Compound, Symmetry, Case, Functional, Result
cubic Sc₂O₃, -, "F_{O}, charge +1, atom: Sc with 5 O at 2.03 to 2.14 Å and 1 F at 2.25 Å, 2.3 Å from the defect", r2SCAN meta-GGA, Sc Bader charge q (ground state) 2.08 e; Sc Bader charge variation ΔQ with respect to the perfect lattice 0.01 e
"one Sc atom on a free-standing graphene membrane with a N-substituted one-ring nanopore (6 C atoms missing, 6 rim atoms replaced by N)", -, at its adsorption site, r2SCAN+rVV10, Bader charge of Sc 1.87 e; distance of closest approach between Sc and N atoms 2.16 Å
Si, P6₃/mmc, "Sc-on-Si substitutional defect at the (0001)-plane I3 (T2) SF, defect charge of -1", r2SCAN (VASP), "Q_Bader(Sc), site nearest the fault plane 1.5 e; d_min(Sc–Si) at the site closest to the fault plane 2.590 Å; off-center displacement of Sc at the site closest to the fault plane 0.06 Å; Q_Bader(Sc), far from the fault 1.5 e; smallest scandium–silicon separation well away from the fault 2.594 Å; Sc off-site displacement (far from the fault plane) 0.08 Å"